Computed values

Formula	Symmetry	Case	Functional	Remark	Surface formation energy [J m-2]	experiment
Ba2Cu2S5Th(010) surface	C2/m	6.1 Å thick film	DFT (r2SCAN)	-	0.9	-
ScTiSnN	P63mc	(10-10) surface, 13.7 Å film	HSEsol	doubtful: it includes the strain energy of another functional's geometry	2.1	-
NbNiAs	Pnma	(100) surface, 9.4 Å film	DFT (PBEsol)	-	2.5	-
GaMg3(111) surface	Pm-3m	5.0 Å thick film	r2SCAN-L	-	0.6	-
Ti4VGa5	P4/mmm	(110) surface, 7.7 Å film	DFT (PBEsol)	-	1.7	-
Zr2N2O	C2/m	(100) surface, 15.6 Å film	BLYP	doubtful: it includes the strain energy of another functional's geometry	1.2	-
SrZrO3 (strontium zirconate)	C2/c	(001)-oriented surface, 11.1 Å thick film	HSE12	doubtful: it includes the strain energy of another functional's geometry	1.0	-
AuBaNiSn2(100) surface	P4/nmm	9.4 Å thick film	DFT (LDA)	doubtful: it includes the strain energy of another functional's geometry	0.9	-
AlNbO4 (aluminum niobate)	C2/c	(010)-oriented surface, 15.1 Å thick film	r2SCAN+rVV10	-	2.0	-
brookite (titanium dioxide)	-	(010)-oriented surface, 9.2 Å thick film	PET-OMAD-S (machine-learned potential)	-	1.0	TiO2 (brookite, Pbca): mean surface energy 1 J/m² (calorimetry)
CoCu2(11-20) surface	P-6m2	4.9 Å thick film	DFT (r2SCAN)	-	2.0	-
Ca2SnTe3(11-20) surface	P-3m1	13.4 Å thick film	optB86b-vdW	doubtful: it includes the strain energy of another functional's geometry	0.7	-
HfMg3N6Ti2(010) surface	C2/m	13.8 Å thick film	optB88-vdW	doubtful: it includes the strain energy of another functional's geometry	2.7	-
GaPt4Sc5(110) surface	P4/mmm	9.3 Å thick film	hybrid DFT (HSE06)	doubtful: it includes the strain energy of another functional's geometry	1.2	-
CaZn2Al2	P4/nmm	(110) surface, 6.2 Å film	r2SCAN+D3(BJ)	-	1.3	-
CaZn2GaAl	Imm2	(100) surface, 12.2 Å film	hybrid DFT (HSE06)	doubtful: it includes the strain energy of another functional's geometry	1.1	-